First-principles data

Formula, Symmetry, Functional, Density of states within about 0.4 eV of the Fermi level [states/eV per atom], Spin polarisation near the Fermi level [%], Largest spin moment on one atom [μB]
Zr₁₀FeSb₅, #5, DFT (r2SCAN), 0.716, -1.14, 2.613